According to ωB97M-V//ωB97X-D3(BJ), the gas-phase dissociation ZnCl2(OMe2)⁺ → ZnCl(OMe2) + Cl⁺ (remark: not checked against measurements) has a dissociation energy at 0 K of 7.57 eV.
According to ωB97M-V//ωB97X-D3(BJ), the gas-phase dissociation Sc(NH2)3⁻ → Sc(NH2)2 + NH2⁻ (remark: not checked against measurements; the ion is at best metastable) has a dissociation energy at 0 K of 3.68 eV.
According to ωB97M-V//ωB97X-D3(BJ), the gas-phase dissociation GaMe(NCO)⁺ → Ga(NCO)⁺ + CH3 (remark: not checked against measurements) has a dissociation energy at 0 K of 3.85 eV.
According to ωB97M-V//ωB97X-D3(BJ), loss of Br⁺ from gas-phase VOBr⁺ leaving neutral VO (remark: not checked against measurements) has a dissociation energy at 0 K of 6.70 eV.
According to ωB97M-V//ωB97X-D3(BJ), the gas-phase dissociation Me2S2⁻ → CH3SS + CH3⁻ (parent molecule: dimethyl disulfide) (remark: not checked against measurements) has a dissociation energy at 0 K of 2.54 eV.
According to ωB97M-V//ωB97X-D3(BJ), the CF3CO⁺ + OH dissociation channel of isolated CF3COOH⁺ (parent molecule: trifluoroacetic acid) (remark: not checked against measurements) has a dissociation energy at 0 K of 1.82 eV.
At the ωB97M-V//ωB97X-D3(BJ) level, the gas-phase dissociation Sn(OH)(acac)⁺ → Sn(acac)⁺ + OH (acac: acetylacetonato) (remark: not checked against measurements) shows a dissociation energy at 0 K of 1.57 eV.
At the ωB97M-V//ωB97X-D3(BJ) level, anion dissociation (AlClBr⁻ → AlCl + Br⁻, gas phase) (remark: not checked against measurements) shows a dissociation energy at 0 K of 1.38 eV.
According to ωB97M-V//ωB97X-D3(BJ), the gas-phase dissociation BMe3⁺ → BMe2 + CH3⁺ (remark: not checked against measurements) has a dissociation energy at 0 K of 4.43 eV.
At the ωB97M-V//ωB97X-D3(BJ) level, loss of I⁺ from gas-phase SiBr3I⁺ leaving neutral SiBr3 (remark: not checked against measurements) shows a dissociation energy at 0 K of 3.60 eV.
At the ωB97M-V//ωB97X-D3(BJ) level, the gas-phase dissociation Sb(SH)3⁺ → Sb(SH)2⁺ + SH (remark: not checked against measurements) shows a dissociation energy at 0 K of 1.11 eV.
According to ωB97M-V//ωB97X-D3(BJ), the gas-phase dissociation RuO2H2⁺ (rearranged) → Ru(O)H2⁺ (rearranged) + O (remark: not checked against measurements; unsure, as CCSD(T) disagrees) has a dissociation energy at 0 K of 2.75 eV.
According to ωB97M-V//ωB97X-D3(BJ), the dissociation of gas-phase W(O)H⁺ into WO⁺ and H (remark: not checked against measurements) has a dissociation energy at 0 K of 2.80 eV.
According to ωB97M-V//ωB97X-D3(BJ), the gas-phase dissociation InMe2(CH2tBu)⁺ → InMe2 + CH2tBu⁺ (rearranged) (remark: not checked against measurements) has a dissociation energy at 0 K of 1.44 eV.
According to ωB97M-V//ωB97X-D3(BJ), the gas-phase dissociation InMe(SH)⁻ → In(SH)⁻ + CH3 (remark: not checked against measurements) has a dissociation energy at 0 K of 2.32 eV.
At the ωB97M-V//ωB97X-D3(BJ) level, the gas-phase dissociation [(ZnBr2)2]⁻ (rearranged) → ZnBr2⁻ + ZnBr2 (remark: not checked against measurements) shows a dissociation energy at 0 K of 1.61 eV.
At the ωB97M-V//ωB97X-D3(BJ) level, the gas-phase dissociation BH(NEt2)⁺ → B(NEt2)⁺ + H (remark: not checked against measurements) shows a dissociation energy at 0 K of 4.95 eV.
At the ωB97M-V//ωB97X-D3(BJ) level, the gas-phase dissociation C2HCl3⁻ → CCl2 + CHCl⁻ (parent molecule: trichloroethylene) (remark: not checked against measurements) shows a dissociation energy at 0 K of 4.95 eV.
According to ωB97M-V//ωB97X-D3(BJ), anion dissociation (Mg(CF3)Cl⁻ → Mg(CF3) + Cl⁻, gas phase) (remark: not checked against measurements) has a dissociation energy at 0 K of 2.31 eV.
According to ωB97M-V//ωB97X-D3(BJ), anion dissociation (YBr2⁻ → YBr + Br⁻, gas phase) (remark: not checked against measurements) has a dissociation energy at 0 K of 2.64 eV.
At the ωB97M-V//ωB97X-D3(BJ) level, anion dissociation (IrH(CO)⁻ → Ir(CO) + H⁻, gas phase) (remark: not checked against measurements; includes a large, rough spin-orbit shift) shows a dissociation energy at 0 K of 3.97 eV.
According to ωB97M-V//ωB97X-D3(BJ), the reaction CuCl(N2)⁺(g) → CuCl(g) + N2⁺(g) (remark: not checked against measurements) has a dissociation energy at 0 K of 7.07 eV.
According to ωB97M-V//ωB97X-D3(BJ), anion dissociation (GaFCl⁻ → GaF + Cl⁻, gas phase) (remark: not checked against measurements) has a dissociation energy at 0 K of 1.25 eV.
According to ωB97M-V//ωB97X-D3(BJ), the gas-phase dissociation Zr(CH2SiMe3)Cl3⁺ (rearranged) → ZrCl3⁺ + CH2SiMe3 (remark: not checked against measurements) has a dissociation energy at 0 K of 2.14 eV.
According to ωB97M-V//ωB97X-D3(BJ), the gas-phase dissociation SiMe2(OH)2⁺ → SiMe(OH)2 + CH3⁺ (remark: not checked against measurements) has a dissociation energy at 0 K of 4.31 eV.
At the ωB97M-V//ωB97X-D3(BJ) level, the gas-phase dissociation ZrCpH2⁺ → ZrCpH⁺ + H (remark: not checked against measurements) shows a dissociation energy at 0 K of 2.67 eV.
According to ωB97M-V//ωB97X-D3(BJ), the gas-phase dissociation AlCl2(NHtBu)⁺ → AlCl(NHtBu) + Cl⁺ (remark: not checked against measurements) has a dissociation energy at 0 K of 9.52 eV.
According to ωB97M-V//ωB97X-D3(BJ), the gas-phase dissociation ZrBr⁺ → Zr + Br⁺ (remark: not checked against measurements; includes a large, rough spin-orbit shift; an atom's spin-orbit lowering may be too small) has a dissociation energy at 0 K of 9.12 eV.
At the ωB97M-V//ωB97X-D3(BJ) level, the gas-phase dissociation ZnEt(NMe2)⁻ → ZnEt + NMe2⁻ (remark: not checked against measurements; the ion is at best metastable) shows a dissociation energy at 0 K of 2.14 eV.
At the ωB97M-V//ωB97X-D3(BJ) level, the gas-phase reaction IF3⁻ → IF2⁻ + F (remark: not checked against measurements) shows a dissociation energy at 0 K of 1.63 eV.
According to ωB97M-V//ωB97X-D3(BJ), the gas-phase dissociation Ga(OiPr)2⁺ → Ga(OiPr)⁺ + OiPr (remark: not checked against measurements) has a dissociation energy at 0 K of 3.55 eV.
According to ωB97M-V//ωB97X-D3(BJ), the dissociation of gas-phase CrOCl3⁺ into CrOCl2⁺ and Cl (remark: not checked against measurements; unsure, as CCSD(T) disagrees; the double hybrid and the other functionals disagree) has a dissociation energy at 0 K of 2.36 eV.